First-principles data

When thermal (plasma-free) ALD of Ru on Ru(0001), Ru(dmbd)(CO)₃ + O₃ chemistry (doses: 10 Pa for 2 s then 100 Pa for 10 s, with 5 s purges, dmbd: 2,3-dimethylbutadiene) is calculated with a mean-field microkinetic model on RPBE//rev-vdW-DF2 (worse than guessing on published processes) (remark: this model missed its lab check; the model has no sink for the precursor's carbon, so any that stays limits growth; no sign that the precursor is stable), the high-temperature end of the ALD window for a scan from 50 to 400 °C is 400 °C.